Simulation summary

RhMnSrGe2 (I-4m2) by PBEsol -> lowest zone-center optical phonon frequency (negative if imaginary) 117.5 cm^-1
ordered Ga0.75Al0.25P0.5As0.5 (P-4m2), Zn_Al, 1 out of 4 by MACE-MPA-0 (machine-learned potential) -> substitution energy 0.71 eV
RuCrNb2 (P4/mmm) by PBEsol -> density of states within about 0.2 eV of the Fermi energy 0.464 states/eV per atom, mean carrier speed at the Fermi energy 3.722 10⁵ m/s, VRH shear modulus G 89.62 GPa, E_Hill 239.6 GPa, elastic stiffness constant C11 426.3 GPa, elastic stiffness constant C12 150.5 GPa
Pt2CaB2C (I4/mmm), neutral V_C, 30-atom supercell, elemental reference states by PBEsol -> E_f 0.89 eV